Crystal & Symmetry & Case & Theory & Remark & Compression modulus [GPa] \\
\hline
Au$_6$Cu$_5$ & Immm, No. 71 & - & EAM (force field) & - & 131 \\
Mg$_2$VO$_3$ & Immm, No. 71 & - & PBEsol & - & 175 \\
NaUO$_3$ & Pm$\bar{3}$m, No. 221 & - & PBEsol & - & 142 \\
CsAg$_2$AuS$_2$ & C2/c, No. 15 & - & MACE-MPA-0 (machine-learned potential) & - & 14 \\
Ti3N2O & C2/m & - & PBEsol & - & 269 \\
MnNi$_6$Cu & P4/mmm, No. 123 & - & r²SCAN & - & 196 \\
V$_2$NbCo$_3$ & P4/mmm, No. 123 & - & SevenNet-0 (machine-learned potential) & doubtful: it relaxed to a cell whose proportions differ from the given one's by over 8% & 167 \\
ZnSnO$_3$ & R32, No. 155 & cell parameters taken from ZnPbO$_3$ & PBEsol & - & 111 \\
TiTa$_2$Mo & P4/mmm, No. 123 & - & EAM (force field) & - & 176 \\
TiNb$_2$Sn & P4$_2$/mmc, No. 131 & - & HSE06 & doubtful: the cell is unstable against strain in DFT & 159 \\
Ti$_3$GaN & Cmcm, No. 63 & - & r²SCAN & - & 167 \\
CuPtAl$_{12}$ & R$\bar{3}$, No. 148 & - & EAM (force field) & - & 75 \\